{"formula": "LiPd8", "sg": "I4/mmm", "case": "lattice fixed to that of Pd8Cu", "xc": "HSE06", "DOS within ~0.2 eV of E_F [states/eV per atom]": 0.831}
{"formula": "Sb3AsSeS2", "sg": "Cm", "xc": "optB88-vdW", "remark": "doubtful", "DOS within ~0.2 eV of E_F [states/eV per atom]": 0.138}
{"formula": "NiPdCo2Mn4", "sg": "Amm2", "xc": "PBEsol", "DOS within ~0.2 eV of E_F [states/eV per atom]": 0.558, "spin polarization ratio near the Fermi energy [%]": 56.92, "maximum local spin moment [μ_B]": 3.371}
{"formula": "GdZn2", "sg": "Fd-3m", "xc": "r2SCAN", "DOS within ~0.2 eV of E_F [states/eV per atom]": 0.497, "maximum local spin moment [μ_B]": 6.896}
{"formula": "RhLiSi2", "sg": "P21/m", "case": "lattice fixed to that of MgRhSi2", "xc": "r2SCAN", "DOS within ~0.2 eV of E_F [states/eV per atom]": 0.293}
{"formula": "Y4SeO2", "sg": "R-3m", "case": "biaxial ε_∥ = +0.5%, (11-20) plane", "xc": "PBEsol", "DOS within ~0.2 eV of E_F [states/eV per atom]": 0.543, "total energy per atom referenced to zero strain [meV atom⁻¹]": 0.556, "mean in-plane stress σ_∥ (positive = tensile) [GPa]": 0.952}
{"formula": "ZrScP4", "sg": "P6/mmm", "xc": "WC", "DOS within ~0.2 eV of E_F [states/eV per atom]": 0.536}
{"formula": "Al4NiAgRu2", "sg": "P4mm", "xc": "TM", "DOS within ~0.2 eV of E_F [states/eV per atom]": 0.491}
{"formula": "Tl3RuY3Ge2", "sg": "P-62m", "xc": "HSE06", "DOS within ~0.2 eV of E_F [states/eV per atom]": 0.216}
{"formula": "Al4CuRu", "sg": "P4/mmm", "case": "biaxial ε_∥ = +1.5%, (001) plane", "xc": "MS2", "DOS within ~0.2 eV of E_F [states/eV per atom]": 0.439}
{"formula": "Ga6PtCa", "sg": "P4/mmm", "case": "biaxial ε_∥ = +0.5%, (001) plane", "xc": "vdW-DF-C09", "DOS within ~0.2 eV of E_F [states/eV per atom]": 0.274}
{"formula": "GaAlHf6N", "sg": "P3m1", "case": "lattice fixed to that of Hf6InGaN", "xc": "PBEsol", "DOS within ~0.2 eV of E_F [states/eV per atom]": 0.947}
{"formula": "Pt2Co3", "sg": "P-3m1", "case": "biaxial ε_∥ = -1.5%, (0001) plane", "xc": "rSCAN", "DOS within ~0.2 eV of E_F [states/eV per atom]": 0.791, "spin polarization ratio near the Fermi energy [%]": -38.98, "maximum local spin moment [μ_B]": 1.996}
{"formula": "VF3", "sg": "Pm-3m", "xc": "PBEsol", "DOS within ~0.2 eV of E_F [states/eV per atom]": 0.719, "mean Fermi velocity ⟨v_F⟩ [10⁵ m/s]": 1.979, "spin polarization ratio near the Fermi energy [%]": 100, "Voigt–Reuss–Hill shear modulus [GPa]": 49.87, "E_VRH [GPa]": 131.4, "single-crystal elastic constant C11 [GPa]": 284.9}
{"formula": "Nb5V3", "sg": "P4/mmm", "xc": "PBEsol", "DOS within ~0.2 eV of E_F [states/eV per atom]": 1.630}
{"formula": "Al2TeS", "sg": "P4/mmm", "xc": "PBEsol", "DOS within ~0.2 eV of E_F [states/eV per atom]": 0.353, "mean Fermi velocity ⟨v_F⟩ [10⁵ m/s]": 8.424}
{"formula": "ordered MnSi0.5Ge0.5", "sg": "P21", "xc": "HISS", "DOS within ~0.2 eV of E_F [states/eV per atom]": 0.255, "spin polarization ratio near the Fermi energy [%]": 9.14, "maximum local spin moment [μ_B]": 4.241}
{"formula": "NiAs-type niobium(II) sulfide", "sg": "P63/mmc", "case": "[1-100] axis strained uniaxially by -3%", "xc": "WC", "DOS within ~0.2 eV of E_F [states/eV per atom]": 0.652, "mean Fermi velocity ⟨v_F⟩ [10⁵ m/s]": 5.246}
{"formula": "Ti2RuSi2", "sg": "P4/mbm", "case": "-2.4% uniaxial strain along [100], other dimensions held", "xc": "revTPSS", "DOS within ~0.2 eV of E_F [states/eV per atom]": 0.563}
{"formula": "Nb2CoCu", "sg": "I4/mmm", "case": "-3% uniaxial strain along [110]", "xc": "SG4", "DOS within ~0.2 eV of E_F [states/eV per atom]": 0.863}
{"formula": "MoNb2Se4Te2", "sg": "P3m1", "xc": "r2SCAN+rVV10", "DOS within ~0.2 eV of E_F [states/eV per atom]": 0.361, "spin polarization ratio near the Fermi energy [%]": -46.73, "maximum local spin moment [μ_B]": 0.611}
{"formula": "Heusler AlCu2Ti", "case": "biaxial ε_∥ = -1.2%, (111) plane", "xc": "r2SCAN", "DOS within ~0.2 eV of E_F [states/eV per atom]": 0.391, "mean Fermi velocity ⟨v_F⟩ [10⁵ m/s]": 5.392, "total energy per atom referenced to zero strain [meV atom⁻¹]": 4.333, "mean in-plane stress σ_∥ (positive = tensile) [GPa]": -4.170}
{"formula": "Fe2YGeP", "sg": "I4mm", "case": "[110] axis strained uniaxially by -2.4%", "xc": "LDA", "DOS within ~0.2 eV of E_F [states/eV per atom]": 0.626}
{"formula": "Pd5IrSi3", "sg": "I-4m2", "xc": "HSE06", "DOS within ~0.2 eV of E_F [states/eV per atom]": 0.246, "Voigt–Reuss–Hill shear modulus [GPa]": 66.64, "E_VRH [GPa]": 179.0, "single-crystal elastic constant C11 [GPa]": 284.1, "single-crystal elastic constant C12 [GPa]": 173.1, "single-crystal elastic constant C13 [GPa]": 117.4}